| Compound | Space group | Theory | ΔE_f [eV/atom] |
|---|---|---|---|
| AlHf6Sn2 | No. 189 | DFT-r2SCAN | -0.4 |